Simulation summary

crystal & space group & functional & remark & ω_max(Γ) [1/cm] \\
\hline
Cs2PbZn2S4 & C2/m & PET-OMat-S (machine-learned potential) & without LO-TO splitting & 303 \\
Cu4Pd4La3 & Immm & PBEsol & without LO-TO splitting & 210 \\
Co3Ti2Ge & P63/mmc & SevenNet-0 (machine-learned potential) & without LO-TO splitting & 358 \\
VTiO3 & Pm-3m & PET-OMat-S (machine-learned potential) & not the ground state; without LO-TO splitting & 714 \\
Na2ThSb2 & P-3m1 & PBEsol & without LO-TO splitting & 176 \\
SnInAg4Sb2 & P-4m2 & PET-MAD-S 1.6 (machine-learned potential) & without LO-TO splitting & 133 \\
Ba2SrSb2 & P-3m1 & PBEsol & without LO-TO splitting & 119 \\
CoPt3Ni12 & P4/mmm & EAM (force field) & without LO-TO splitting & 304 \\